DFT results

With PBEsol+DMFT, we obtain for MgMnZn6 (010) [Amm2] (12.4 Å thick film) a maximum dynamically screened moment of a d shell in the paramagnetic state of 2.531 μB and a largest instantaneous d-shell magnetic moment of 2.885 μB.
With PBEsol+DMFT, we obtain for Ge_Si in LaRu2Si2N [I4/mmm] (25% Ge substitution) a maximum dynamically screened moment of a d shell in the paramagnetic state of 0.054 μB and a largest instantaneous d-shell magnetic moment of 1.433 μB.
With PBEsol+DMFT, we obtain for ErCrO3 [Pnma] a maximum dynamically screened moment of a d shell in the paramagnetic state of 2.868 μB and a largest instantaneous d-shell magnetic moment of 3.020 μB.
Calculations on Ta_Hf in HfMn4In [F-43m] (1 out of 4) with PBEsol+DMFT yield a maximum dynamically screened moment of a d shell in the paramagnetic state of 2.939 μB and a largest instantaneous d-shell magnetic moment of 3.290 μB.
Calculations on MnAl2 [Fddd] with PBEsol+DMFT yield a maximum dynamically screened moment of a d shell in the paramagnetic state of 1.417 μB and a largest instantaneous d-shell magnetic moment of 2.383 μB.
Calculations on TiNb2Ge6 (001) [C222] (6.8 Å thick film) with PBEsol+DMFT yield a maximum dynamically screened moment of a d shell in the paramagnetic state of 0.209 μB, a largest instantaneous d-shell magnetic moment of 1.776 μB and an effective mass enhancement of 1.118.
With PBEsol+DMFT, we obtain for neutral Si_Ni in V2CoNiSi2 [R-3m] (calculated in a cell of 24 atoms) a maximum dynamically screened moment of a d shell in the paramagnetic state of 0.810 μB and a largest instantaneous d-shell magnetic moment of 2.073 μB.
Calculations on neutral Vac_Cr in CrFe2GaC [P4/mmm] (calculated in a cell of 30 atoms) with PBEsol+DMFT yield a maximum dynamically screened moment of a d shell in the paramagnetic state of 1.692 μB and a largest instantaneous d-shell magnetic moment of 2.537 μB.
Calculations on a neutral Cl vacancy in cubic perovskite TlMnCl3 [Pm-3m] (30-atom cell) with PBEsol+DMFT yield a maximum dynamically screened moment of a d shell in the paramagnetic state of 4.850 μB and a largest instantaneous d-shell magnetic moment of 4.865 μB.
With PBEsol+DMFT, we obtain for a (0001) film of Ni2AgIn2 (about 10 Å thick (on the ordered crystal's own axes)) a maximum dynamically screened moment of a d shell in the paramagnetic state of 0.072 μB, a largest instantaneous d-shell magnetic moment of 0.958 μB and an effective mass enhancement of 1.261.
Calculations on Sc4TiAl3 [P4/mmm] with PBEsol+DMFT yield a maximum dynamically screened moment of a d shell in the paramagnetic state of 1.923 μB and a largest instantaneous d-shell magnetic moment of 2.319 μB.
With PBEsol+DMFT, we obtain for VSnPtS6 [Cm] a maximum dynamically screened moment of a d shell in the paramagnetic state of 1.170 μB and a largest instantaneous d-shell magnetic moment of 1.969 μB.